Computed values

Q: What does DFT (r2SCAN) give for Al-site Ti at the [1-10] symmetric tilt Σ3 (112) grain boundary in CsCl-type IrAl (energetically preferred site, 0.88 nm² of boundary area per solute atom)?
A: The shortest Ti-Ir distance from the solute is 2.55 Å, the shortest Ti-Al distance from the solute is 3.02 Å, the Q_Bader(Ti solute) is 1.62 e and the site volume of the Ti solute from Voronoi tessellation is 14.4 Å3.